crystal & system & theory & remark & result \\
\hline
reaction Ru(CH2CHCHCH2)(PhEt)* → Ru(CH2CHCHCH)(PhEt)* + H* on Ru(10-15) precovered with 1.2 PhEt per nm² & 1.69 nm² cell, PhEt: ethylbenzene & RPBE//rev-vdW-DF2 & an adsorbate's ring lies on the surface, and has nearly left its metal & activation barrier from the adsorbed reactant 0.37 eV \\
Hf in place of Ti at the 180° domain wall on (100) in tetragonal BaTiO3 & with a and b clamped to SrTiO3, charge 0, defect at (0.5, 0.5, 0.5) of the non-polar parent's cell, one defect per 65 Å² of wall & r2SCAN+rVV10 & not checked against measurements & binding energy to the wall (positive if they attract) 0.024 eV \\